Computed values

With transition-state theory on optB88-vdW//r2SCAN+rVV10, we obtain for tris(cyclopentadienyl)lanthanum adsorbed on a full inhibitor layer of (dimethylamino)trimethylsilane (bound by SiMe3(NMe2) + H* → SiC3H9* + C2H7N; 2.8 per nm²) on a-SiO2 with a surface OH coverage of 4.1 per nm² (simulation cell cross-section 1.45 nm²) (remark: not checked against measurements; one patch of a glass that a learned potential made; the slab has a lower form; with estimated vibrations) a Arrhenius activation energy of molecular desorption (250 °C) of 0.99 eV, a log10 of the rate constant of molecular desorption in s⁻¹ (150 °C) of 5.8, a log10 of the rate constant of molecular desorption in s⁻¹ (250 °C) of 8.0 and a log10 of the rate constant of molecular desorption in s⁻¹ (350 °C) of 9.6.
With optB88-vdW//r2SCAN+rVV10, we obtain for the reaction Mo(cht)(CO)3 → C10H7MoO3* + H* (by C-H scission, on the surface's metal atoms; Mo(cht)(CO)3 = tricarbonyl(cycloheptatriene)molybdenum) at a full inhibitor layer of pyridine (bound by pyridine → C5H4N* + ½ H2; 4.5 per nm²) on TiN(100) (clean surface) (simulation cell cross-section 1.78 nm²) (remark: not checked against measurements; a higher saddle may lie on the way) a transition-state energy (relative to the separated reactants) of 2.54 eV and a shift of the transition-state energy by the inhibitor (inhibited less uninhibited surface, each at its best site) of 2.99 eV.